Simulation summary

## diamond cubic Si [Fd-3m], Se on Si's site next to a vacancy of Si, charge 0, spin 1, about C3v symmetry, nucleus: Si with 4 Si at 2.36 to 2.37 Å, 3.99 Å from the atom with the most spin, mean of 6 alike
DD-PBE0 on HSE06 geometries results
remark: the ground state is unsure
Voronoi spin population of the atom: 0.032 electrons

## c-C5H5(a) → c-[CCHCHCHCH](a) + H(a) on NiSi<sub>2</sub>(111) (Si-terminated)
harmonic transition-state theory on RPBE//rev-vdW-DF2 results
decadic logarithm of the forward rate coefficient in s⁻¹ at 200 °C: -2.4
decadic logarithm of the forward rate coefficient in s⁻¹ at 300 °C: 0.1
decadic logarithm of the forward rate coefficient in s⁻¹ at 400 °C: 1.9
log10 of the backward rate constant in site⁻¹ s⁻¹ at 300 °C and unit coverages: 2.5

## a free-standing (100) film of 6 cation layers cut from antipolar orthorhombic (Pbca) HfO2, indexed on a 10.0 × 5.2 × 5.0 Å cell, with 2 H2O taken up on each face per 26 Å² cell
one-shot HSE06 on r²SCAN+rVV10 orbitals and geometries results
remark: not checked against measurements; sensitive to the arrangement of H; the k-mesh can miss a band edge
EA (bulk band edge, mean of both faces): 1.96 eV

## Mo(NH)F<sub>3</sub>* → Mo(NH)F<sub>2</sub>* + F* on the Mo/N-terminated β-Mo<sub>2</sub>N(001) surface
harmonic transition-state theory on RPBE//rev-vdW-DF2 results
decadic logarithm of the forward rate coefficient in s⁻¹ at 200 °C: 4.7
decadic logarithm of the forward rate coefficient in s⁻¹ at 300 °C: 6.3
decadic logarithm of the forward rate coefficient in s⁻¹ at 400 °C: 7.4
log10 of the backward rate constant in site⁻¹ s⁻¹ at 300 °C and unit coverages: 6.9

## w-AlN(0001) capacitor (Al(111) electrodes, shorted, V = 0), 8 cation planes thick, fcc Al strained to fit the film, abrupt single-domain model, at the interface that the polarization points away from
r²SCAN+rVV10 results
remark: not checked against measurements; an electrode reconstructed
interlayer spacing between the last cation layer of the film and the first electrode layer: 2.85 Å
buckling of the interfacial electrode plane: 2.01 Å
areal Bader charge density of the nearer half of the electrode: 6.88 e/nm²
average Bader charge of the film's outermost N atoms: -2.41 e
greatest out-of-plane protrusion of the film's N atoms past its interfacial cation layer: 0.61 Å

## isolated Co adatom on single-layer WS<sub>2</sub>
r²SCAN+rVV10 results
remark: this method missed its lab check on barriers
lowest-barrier direction's hop activation energy: 0.870 eV

## acac_ad + HCOOH_ad → Hacac_ad + HCOO_ad on the (211) surface of Rh, Hacac: acetylacetone (enol), acac: acetylacetonate
harmonic transition-state theory on r²SCAN+rVV10//rev-vdW-DF2 results
remark: the same calculation in rev-vdW-DF2 missed its lab check on barriers; the saddle has no imaginary mode on a rigid slab; the barrier may be too low, as DFT didn't follow the whole path; the saddle is mainly another motion than the bond's breaking; the slab's lower magnetic state isn't used
log₁₀(k<sub>1</sub>/s⁻¹), forward step, per site with θ = 1 for each adsorbed reactant, T = 200 °C: 10.2
log₁₀(k<sub>1</sub>/s⁻¹), forward step, per site with θ = 1 for each adsorbed reactant, T = 300 °C: 10.4
log₁₀(k<sub>1</sub>/s⁻¹), forward step, per site with θ = 1 for each adsorbed reactant, T = 400 °C: 10.5
log10 of the backward rate constant in site⁻¹ s⁻¹ at 300 °C and unit coverages: 6.1

## β-Si3N4(0001) with 6.0 OH and 6.0 NH per nm², reaction O-H* + SiMe2(NMe2)2 → O-SiMe2(NMe2)* + HNMe2 (SiMe2(NMe2)2 = bis(dimethylamino)dimethylsilane), 1.50 nm² cell, gas at 10 Pa
transition-state theory on HSE06-D3(BJ)//r²SCAN+rVV10 results
remark: not checked against measurements; the slab has a lower form
Arrhenius activation energy of the gaseous product's desorption step, 250 °C: 0.80 eV
decadic logarithm of the rate constant for release of the gaseous product from the surface in s⁻¹ at 250 °C: 8.9

## initially bare diamond(100), with symmetric dimers (2×1), after adsorbing 15.8 O per nm², reaction H2O(g) → O(surface) + H2(g), 1.01 nm² cell
rev-vdW-DF2//r²SCAN+rVV10 results
remark: r2SCAN+rVV10 missed its lab check on metals; a rebuilt layer, which a real surface needn't reach; r2SCAN+rVV10's magnetism here may be an artefact
mean ΔE<sub>rxn</sub> from zero up to this coverage: -0.50 eV

## SrTiO<sub>3</sub> (perovskite, 4 f.u. cell, 3 Ba in place of Sr), most stable of the arrangements considered, mechanically free, symmetry Pm, pseudocubic a, b, c from shortest to longest
r²SCAN+rVV10 results
remark: not checked against measurements; a lower form of the perovskite cell exists; the cell is polar, so this may be a frozen ferroelectric's response; omits the quantum motion that keeps real SrTiO3 non-polar; includes local shifts around the defects
ionic contribution to the polarization based on formal charges: 21.2 μC/cm²

## the gas-phase reaction Ge(triaz)2 → Ge(triaz) + triaz, triaz: 1,3-diisopropyltriazenido
ωB97M-V//PBE0-D3(BJ) results
remark: not checked against measurements
bond dissociation enthalpy at 298 K: 287.1 kJ mol⁻¹
ΔG<sub>rxn</sub> at 298 K and 1 bar: 219 kJ mol⁻¹
ΔG<sub>rxn</sub> at 500 K and 1 bar: 171 kJ mol⁻¹
ΔG<sub>rxn</sub> at 700 K and 1 bar: 123 kJ mol⁻¹

## Si at the (11-24)[1-100] symmetric tilt grain boundary in hcp Ru, interstitial, 1.55 solute atoms per nm²
LAK + Landauer transport results
remark: the same calculation in r2SCAN missed its lab check on pure metals' clean boundaries; may not be converged
added area-specific resistance vs. the undoped boundary: -0.059 fΩ m²
RA: 0.690 fΩ m²
average probability of electron reflection: 54.9 %
Landauer G/A: 0.7965 ×10¹⁵ S/m²